Simulation summary

The (100) surface of KIn2Ga2 (space group I4/mmm) (4.6 Å film) was studied in DFT-PBE (remark: doubtful: it includes the strain energy of another functional's geometry), where its surface energy equals 0.40 J/m². the tetragonal chromium monoboride(1 1 0) surface (space group I41/amd, #141) (6.1 Å film) was studied in r²SCAN+rVV10 (remark: doubtful: it includes the strain energy of another functional's geometry), where its surface energy equals 3.35 J/m². the Ti3Ag(0001) surface (space group P63/mmc, #194) (7.2 Å film) was studied in EAM (force field), where its surface energy equals 1.21 J/m². the chalcopyrite cadmium germanium arsenide(1 1 0) surface (16.8 Å film) was studied in SevenNet-l3i5 (machine-learned potential), where its surface energy equals 0.44 J/m². the InGaP2(1 1 0) surface (space group Pmn21, #31) (7.1 Å film) was studied in PBE+D3(BJ) (remark: doubtful: it includes the strain energy of another functional's geometry), where its surface energy equals 1.11 J/m². the Ta2BP(11-20) surface (space group R-3m, #166) (6.7 Å film) was studied in SevenNet-0 (machine-learned potential), where its surface energy equals 2.41 J/m². Within DFT-PBEsol, the (001) surface of C54 TiSi2 (space group Fddd) (6.4 Å film) (remark: doubtful: it includes the strain energy of another functional's geometry) is found to have a surface energy of 2.17 J/m². Within MEAM (force field), the B2 nickel monoaluminide(1 1 0) surface (8.2 Å film) is found to have a surface energy of 1.65 J/m². Within DFT-r2SCAN, the (111) surface of W (space group Im-3m) (3.6 Å film) is found to have a surface energy of 3.77 J/m². In the lab, W (Im-3m) shows a mean surface energy of 2.9 J/m². Within DFT-PBEsol, the NbIrSi(0 0 1) surface (space group Pnma, #62) (7.3 Å film) is found to have a surface energy of 3.06 J/m². Within PET-OMat-S (machine-learned potential), the (010) surface of Ta2W3 (space group Fmmm) (9.1 Å film) is found to have a surface energy of 2.85 J/m². Within DFT-PBEsol, the ZrNiSi2(1 0 0) surface (space group Pmn21, #31) (7.7 Å film) is found to have a surface energy of 1.59 J/m². The (110) surface of rock-salt TiC (space group Fm-3m) (4.6 Å film) was studied in MACE-MPA-0 (machine-learned potential), where its surface energy equals 3.56 J/m². As measured, TiC (Fm-3m) has a mean surface energy of 1.19 J/m² (polycrystal). Within DFT-PBEsol, the (111) surface of W3Ag (space group Pm-3m) (4.6 Å film) is found to have a surface energy of 2.56 J/m². the Nb2WMo2(1 0 0) surface (space group C2/m, #12) (13.0 Å film) was studied in revPBE (remark: doubtful: it includes the strain energy of another functional's geometry), where its surface energy equals 2.66 J/m². the CeRuPO(1 0 0) surface (space group P4/nmm, #129) (4.0 Å film) was studied in CHGNet 0.3.0 (machine-learned potential), where its surface energy equals 0.85 J/m². Within DFT-PBE, the In2PSb(11-20) surface (space group P3m1, #156) (6.7 Å film) is found to have a surface energy of 0.36 J/m². Within DFT-PBEsol, the (11-20) surface of CdZnSe2 (space group R3m) (4.1 Å film) is found to have a surface energy of 0.29 J/m². the SnGeTe2(0 1 0) surface (space group Cm, #8) (8.6 Å film) was studied in optB86b-vdW (remark: doubtful: it includes the strain energy of another functional's geometry), where its surface energy equals 0.41 J/m². Within DFT-PBEsol, the CdZnSSe(11-20) surface (space group P3m1, #156) (8.0 Å film) is found to have a surface energy of 0.25 J/m². The (110) surface of NaNO2 (space group Imm2) (15.2 Å film) was studied in revTPSS (remark: doubtful: it includes the strain energy of another functional's geometry), where its surface energy equals 0.08 J/m². Within WC, the InAlBAs3(11-20) surface (space group P3m1, #156) (5.9 Å film) (remark: doubtful: it includes the strain energy of another functional's geometry) is found to have a surface energy of 0.41 J/m². Within DFT (LDA), the (001) surface of Co2Al5 (space group C2/m) (11.9 Å film) is found to have a surface energy of 1.38 J/m². Within DFT-r2SCAN, the Pd3Li(1 1 1) surface (space group Pm-3m, #221) (6.7 Å film) (remark: doubtful: it includes the strain energy of another functional's geometry) is found to have a surface energy of 1.32 J/m². The (110) surface of CdO (space group F-43m) (7.2 Å film) was studied in PBE+SOC (remark: doubtful: it includes the strain energy of another functional's geometry), where its surface energy equals 0.88 J/m². In the lab, CdO (Fm-3m) shows a mean surface energy of 0.5 J/m² (rough surface enthalpy from heat of dissolution of powder, heat of solution calorimetry). Within PBE+D3, the wurtzite zinc sulphide(10-10) surface (space group P63mc, #186) (10.0 Å film) (remark: doubtful: it includes the strain energy of another functional's geometry) is found to have a surface energy of 0.63 J/m². Within MACE-MPA-0 (machine-learned potential), the PdCo2(10-10) surface (space group P-3m1, #164) (11.4 Å film) is found to have a surface energy of 1.81 J/m². the PtNiSi2(0 1 0) surface (space group Pmc21, #26) (5.9 Å film) was studied in PET-MAD-S 1.6 (machine-learned potential), where its surface energy equals 2.20 J/m². Within DFT-PBEsol, the Al2MnCu(1 1 0) surface (space group P4/mmm, #123) (5.9 Å film) is found to have a surface energy of 1.72 J/m². Within DFT-PBE, the LaSbTe(1 0 0) surface (space group P4/nmm, #129) (11.1 Å film) is found to have a surface energy of 0.78 J/m². Within DFT (LDA), the ZrVSi2(1 0 0) surface (space group Pmn21, #31) (3.7 Å film) is found to have a surface energy of 2.21 J/m². the Ni2InBi(1 0 0) surface (space group Pmn21, #31) (6.1 Å film) was studied in DFT-r2SCAN (remark: doubtful: it includes the strain energy of another functional's geometry), where its surface energy equals 0.99 J/m².